Computed values

(2×1) phase of Cl-covered Si(001), reaction H2(g) + Cl* → H* + HCl(g) (exchange with a surface group; the two bonds swap partners) at a surface Ge atom next to Si, 2.36 nm² cell by transition-state theory on r2SCAN+rVV10 (remark: not checked against measurements; other bonds change too) => log10(rate/s⁻¹) per free site from the gas at 1 Torr, 400 °C -9.1, log10(rate/s⁻¹) per free site from the gas at 1 Torr, 600 °C -6.1, log10(rate/s⁻¹) per free site from the gas at 1 Torr, 800 °C -4.2, log10(rate/s⁻¹) per free site from the gas at 1 Torr, 1000 °C -2.9
hydroxylated α-cristobalite SiO2(101) with 4.9 single silanols per nm², reaction O-AlCl2* + H → O-AlCl* + HCl (ligand's removal by a hydrogen atom; following O-H* + AlCl3 → O-AlCl2* + HCl; the grafted Al is bonded to one O and one OH of the surface), 1.63 nm² cell by transition-state theory on r2SCAN+rVV10 (remark: not checked against measurements) => log10(rate/s⁻¹) per free site from the gas at 1 Torr, 100 °C -7.5, log10(rate/s⁻¹) per free site from the gas at 1 Torr, 200 °C -4.8, log10(rate/s⁻¹) per free site from the gas at 1 Torr, 300 °C -3.0, log10(rate/s⁻¹) per free site from the gas at 1 Torr, 400 °C -1.8
fluorinated (-111)-oriented slab of monoclinic ZrO2 with 18.0 × 10¹⁴ fluorine atoms per cm², ligand transfer F* + Hhfac → hfac* + HF, which hands hfac to a top Zr atom (originally bonded to 5 F and 3 O), 1.33 nm² cell by transition-state theory on HSE06-D3(BJ)//r2SCAN+rVV10 (remark: r2SCAN+rVV10 missed its lab check on barriers; a lower path may exist; the starting site has a lower form; the surface is metastable, as it has a lower form) => log10(rate/s⁻¹) per free site, from the gas at 1 Torr and 150 °C -6.9, log10(rate/s⁻¹) per free site, from the gas at 1 Torr and 250 °C -5.7, log10(rate/s⁻¹) per free site, from the gas at 1 Torr and 350 °C -4.8, log10 of the surface reaction rate constant in s⁻¹ at 150 °C, from the adsorbed state -1.0, log10 of the surface reaction rate constant in s⁻¹ at 250 °C, from the adsorbed state 1.6, log10 of the surface reaction rate constant in s⁻¹ at 350 °C, from the adsorbed state 3.4
Cl-covered Si(001)-2×1, strained by +3.0% in its plane, reaction SiH4(g) + Cl* → H* + SiH3Cl(g) (exchange with a surface group; the two bonds swap partners) at a surface Si atom, 2.51 nm² cell by transition-state theory on rev-vdW-DF2//r2SCAN+rVV10 (remark: not checked against measurements) => log10(rate/s⁻¹) per free site from the gas at 1 Torr, 400 °C -7.0, log10(rate/s⁻¹) per free site from the gas at 1 Torr, 600 °C -4.6, log10(rate/s⁻¹) per free site from the gas at 1 Torr, 800 °C -3.1, log10(rate/s⁻¹) per free site from the gas at 1 Torr, 1000 °C -2.0
(0001) surface of β-Si3N4 terminated by NH2 (6.0 nm⁻²) and NH (6.0 nm⁻²), etch step (*N)2(*NH)SiH + HF(g) → (*N)2SiHF···*NH2 (HF adding across the Si-N back bond (to *NH)), 1.50 nm² cell by transition-state theory on HSE06-D3(BJ)//r2SCAN+rVV10 with a ωB97M-V cluster correction (remark: r2SCAN+rVV10 missed its lab check on barriers; a higher saddle may lie on the way) => log10(r/s⁻¹) for barrier crossing per vacant site from the gas at 1 Torr and 250 °C -3.0, log10(r/s⁻¹) for barrier crossing per vacant site from the gas at 1 Torr and 600 °C -0.8, log10 k (k in s⁻¹, reaction from the adsorbed state, 25 °C) -8.9, log10 k (k in s⁻¹, reaction from the adsorbed state, 250 °C) 0.3, log10 k (k in s⁻¹, reaction from the adsorbed state, 600 °C) 5.1